DFT results

alpha-quartz GeO2 (P3121), N on O's site next to interstitial H, charge +1, spin 1/2, about C1 symmetry, nucleus: Ge with 3 O at 1.71 to 1.73 Å and 1 N at 1.91 Å, 1.91 Å from the atom with the most spin, mean of 2 alike | HSE06 hybrid DFT (remark: the isotropic part lacks core polarization) | smallest-magnitude principal value of the ⁷³Ge hyperfine tensor: 12.3 MHz | intermediate-magnitude principal value of the ⁷³Ge hyperfine tensor: 12.5 MHz | principal component of A(⁷³Ge) with the largest absolute value: 14.2 MHz
amorphous indium gallium zinc oxide with an atomic ratio of In:Ga:Zn = 3:1:1, O atom (bonded to 3 In and 1 Ga; 2.65 Å from the defect) at an O vacancy with one H 2.2 Å away (charge -1; as H on metal; the missing O was bonded to 4 In; the metals nearest to the vacant site are In at 1.8 Å, In at 2.0 Å, In at 2.4 Å, In at 2.6 Å and In at 3.7 Å) | r2SCAN meta-GGA (remark: not checked against measurements; a learned potential made the glass; it may ionize in a larger cell; metals trap two of the electrons, and in HSE06 such forms are almost never as stable as charge +1; without the cell's charged background, about 0.2 eV higher per unit of positive charge; with the core hole its sign may differ) | initial-state contribution to the O 1s binding energy shift from the average over O atoms in the defect-free film: 0.35 eV | initial-state O 1s core-level shift (CLS) from the same atom's binding energy in the pristine structure: -0.28 eV
near-interface hydrogen interstitial in SiO$_2$/4H-SiC(11$\bar{2}$0), 1.8 Å deep in the amorphous SiO$_2$ measured from interface #1, number of O bonds 1 for charge +1 e and 1 for charge -1 e | HSE06 hybrid DFT (remark: one site in one model; its rebonding leaves an atom further out short of a bond; the defect moves or rebonds away from this site; the H stays a proton, with its electrons on the stack's own atoms; its depth differs with its charge; this method missed its lab check) | +1/-1 CTL referenced to the 4H-SiC VBM: 1.86 eV | depth of the +1/-1 charge transition level below the conduction band edge of 4H-SiC: 1.28 eV | +1/-1 trap level above the valence band edge of amorphous SiO$_2$: 4.22 eV | trap depth below the conduction band of amorphous SiO$_2$, +1/-1 transition: 3.25 eV
hydroxylated (101) face of α-cristobalite SiO$_2$ with 4.9 OH nm⁻² present as single silanols, band of the symmetric Si-N stretch of N bonded to two C and Si (mixed with the symmetric N-C stretch of CH3 bonded to N; one mode per cell) at the reacting site after the step O-SiMe3* + SiH(NMe2)3 → O-SiH(NMe2)2* + SiMe3(NMe2) (earlier: SiMe3(NMe2) binds at O-H and loses NMe2 as HNMe2), 1.6 nm² per periodic cell | rev-vdW-DF2 (remark: the product may have lower forms) | average length of the stretching bonds: 1.748 Å
Ni_i in amorphous HfAl$_2$O$_5$, charge state q = 0, arithmetic mean over cells | PBEsol on r²SCAN geometries (remark: not checked against measurements; a learned potential made the glass) | diffusion barrier for 10 Å of travel starting at the global-minimum site: 1.82 eV
aqueous WO$_2$(OH)-OWO$_2$OH + HF$_2$⁻ reaction (W–O cleavage, WO$_3$ cluster model), 4 extra explicit H2O, [etchant] = 1 M, incoming ligand coordinates to the metal first | r²SCAN-D4/SMD//B3LYP-D4 (remark: this method missed its lab check; includes the metal's uptake of water; the metal may hold too few waters; forms with a further bridge, which can be much lower, were left out) | free energy of intermediate 3 with respect to the isolated reactants at 25 °C (bond not yet cleaved, metal bearing a new group other than water): -94.7 kJ/mol | Gibbs free energy of the fourth transition state (W-O bond cleavage) relative to the separated reactants at 25 °C: -66.8 kJ/mol | ΔG(separated reactants → product complex) at 25 °C: -81.3 kJ/mol
the reaction Ru(acac)2(CO)2* → Ru(CH3C(O)CC(CH3)O)(acac)(CO)2* + H* on Al-terminated RuAl(100) precovered with 1.9 acac per nm², 1.61 nm² cell, acac: acetylacetonate | optB88-vdW//rev-vdW-DF2 (remark: the same calculation in rev-vdW-DF2 missed its lab check on clean surfaces' barriers) | ΔΔE_TS (covered − clean, each vs. gas phase): -0.28 eV
surface-hydroxylated m-ZrO$_2$($\bar{1}$11) (4.5 OH_br/nm²), C atom (bonded to H, C and N; 1.6 Å above the adsorbate-free surface's top heavy atom) of intact adsorbed imidazole, surface coverage 0.75 nm⁻² | r²SCAN ΔSCF on r²SCAN+rVV10 geometries (remark: its lab check passed, but had no case like this) | C 1s core ionization energy (relative to the vacuum level of the surface with no adsorbate, calibrated using one experimental peak): 290.60 eV
InGaZnO$_4$ quenched into the amorphous state at 3 K ps⁻¹, Zn atom (bonded to 4 O; 3.89 Å from the defect) at interstitial H (charge +1; as a hydroxyl; nearest metals Ga at 2.5 Å, In at 2.7 Å, Ga at 2.9 Å, In at 3.1 Å and Zn at 3.1 Å) | LAK on r²SCAN geometries (remark: such values missed their lab check; a learned potential made the glass) | C_Q(⁶⁷Zn): 13.7 MHz
amorphous In-Ga oxide (In:Ga = 1:1), In atom (bonded to 5 O; 3.10 Å from the defect) at an O vacancy with one H 2.6 Å away (charge -1; as H on metal; the missing O was bonded to 2 In and 1 Ga; the metals nearest to the vacant site are Ga at 1.6 Å, In at 1.9 Å, In at 2.0 Å, Ga at 3.6 Å and In at 3.7 Å) | LAK on r²SCAN geometries (remark: such values missed their lab check, which had only other elements; a learned potential made the glass; metals trap two of the electrons, and in HSE06 such forms are almost never as stable as charge +1) | ¹¹⁵In nuclear quadrupole coupling constant (C_Q): -210 MHz
α-Al$_2$O$_3$, substitutional hafnium impurity at the aluminum site neighboring a missing oxygen atom, charge -1, spin 1, about C1 symmetry, nucleus: O with 4 Al at 1.86 to 1.96 Å, 3.44 Å from the atom with the most spin | DD-PBE0 on HSE06 geometries (remark: the ground state is unsure) | isotropic hyperfine parameter a for ¹⁷O: -16.2 MHz | axial component of the ¹⁷O hyperfine tensor, (A∥ − A$_{iso}$)/2: -1.69 MHz | ¹⁷O NQCC: 2.09 MHz | N↑ − N↓ in the atom's Voronoi cell: 0.036 electrons
β-Si$_3$N$_4$(0001) with NH$_2$ and NH coverages of 6.0 and 6.0 nm⁻², band of the bend of CH bonded to two C and Ru (mixed with the C-C stretch of CH2 bonded to two C; the 4th highest in wavenumber of 7 such; one mode per cell) at the reacting site after the step Ru(chd)(CO)3 → Ru(chd)(CO)2* + CO (chd = 1,3-cyclohexadiene), 1.5 nm² per periodic cell | GGA-PBEsol (remark: such values missed their lab check in r2SCAN+rVV10; the product may have lower forms) | harmonic wavenumber: 1056 cm⁻¹